{"formula": "diamond(111)–PtGe2 interface", "xc": "DFT (r2SCAN)", "interface energy [J/m²]": 3.58}